formula  symmetry  case  functional  result
Y4Bi3Sb (yttrium bismuth antimonide)  Pm-3m  -  DFT-PBE  lowest Γ-point phonon frequency excluding acoustic modes (imaginary reported as negative) 48.21 cm-1
CsAuTe (cesium gold telluride)  Pmma  under biaxial strain of -3.6% in the (001) plane  DFT-PBEsol  E(ε) − E(0) 8.400 meV/atom; mean biaxial stress (tension positive) -1.056 GPa